When Sc₆Mg₂N in Fm3̄m is calculated with r²SCAN, the cell volume per atom is 21.2 Å³/atom.
When Ta₄CoAs in I422 is calculated with r²SCAN, the cell volume per atom is 15.9 Å³/atom.